## GaN (gallium(III) nitride), selenium on the nitrogen site (SeN), growth conditions giving the lowest defect formation energy
r2SCAN with HSE06 band edges results
remark: further charges may be stable
formation energy with Fermi level in mid gap: 2.04 eV

## orthorhombic SrY₂O₄ (strontium yttrate) in Pnma, (001) surface plane, outermost layer O, subsurface O and Sr, from the bulk band edges
HSE06 results
electron affinity: 1.00 eV

## trigonal In₂TeO₆ (indium tellurate) in P321, oxygen self-interstitial (Oᵢ)
r2SCAN with HSE06 band edges results
transition level above valence band (+2/+1): 0.68 eV
transition level below conduction band (+2/+1): 2.40 eV
transition level above valence band (+1/0): 1.66 eV
transition level below conduction band (+1/0): 1.42 eV
transition level above valence band (0/-2): 2.97 eV
transition level below conduction band (0/-2): 0.12 eV

## La2(SO4)3 in C2/c, (001) surface, ending in half a plane of O over O, from the bulk band edges
HSE06 results
electron affinity: 1.10 eV

## rhombohedral ordered Ba₀.₅Sr₀.₅O in R3̄m, lanthanum on the strontium site (LaSr), growth conditions giving the lowest defect formation energy
r2SCAN with HSE06 band edges results
formation energy with Fermi level in mid gap: -1.85 eV

## polar orthorhombic hafnium dioxide in Pca2₁, scandium-lanthanum pair (ScHf–LaHf)
HSE06 results
remark: shallow levels aren't counted
lowest stable charge: -2 e

## Bi4Ti3O12 in Pc, Sn on Bi's site, site 2a at 0.45 0.25 0.74
r2SCAN with HSE06 band edges results
emission width at 300 K (hole capture at charge -1): 0.61 eV

## A15 Cr₃Ge, (100) surface plane, outermost layer a half-occupied layer of Cr, subsurface Cr₂Ge
r2SCAN results
surface energy: 1.57 J/m²

## rhombohedral NbS₂ (niobium disulphide) in R3̄m, (101̄10) surface plane, outermost layer a half-occupied layer of S, subsurface Nb
r2SCAN+rVV10 results
work function: 5.34 eV

## monoclinic double perovskite Sr₂CaMoO₆, molybdenum-on-calcium antisite defect (MoCa), growth conditions giving the lowest defect formation energy
r2SCAN with HSE06 band edges results
remark: further charges may be stable
formation energy with Fermi level at valence band top (charge +4): -13.11 eV
formation energy with Fermi level at valence band top (charge +3): -10.24 eV

## α-elemental boron, (101̄4) surface plane, outermost layer B, subsurface B
r2SCAN results
surface energy: 3.21 J/m²

## Ba₅V₁.₂₅Co₃.₇₅O₁₄ in C2/m, substitutionally disordered alloy
HSE06 results
remark: The cell didn't keep the structure that is given, since the atoms of one kind of site moved 0.35 Å together, so its values are those of a distorted form
calculated band gap: 2.11 eV

## triclinic La₂SiO₄I₂ in P1̄
HSE06 results
calculated layer band gap: 4.66 eV

## rhombohedral K₄ZnAs₂ in R3̄m, arsenic-on-zinc antisite defect (AsZn)
r2SCAN+rVV10 with HSE06 band edges results
emission width at 300 K (electron capture at charge +1): 0.36 eV

## GdSnO in P4/nmm, (100) surface, ending in half a plane of GdSnO over GdSnO
r2SCAN results
surface energy: 0.94 J/m²

## monoclinic V₂O₃(SeO₃)₂ in P2₁/c, vanadium self-interstitial
r2SCAN+rVV10 with HSE06 band edges results
remark: further charges may be stable
transition level above valence band (+5/+4): 0.71 eV
transition level below conduction band (+5/+4): 2.59 eV
transition level above valence band (+4/+3): 1.17 eV
transition level below conduction band (+4/+3): 2.13 eV
transition level above valence band (+3/+2): 1.86 eV
transition level below conduction band (+3/+2): 1.44 eV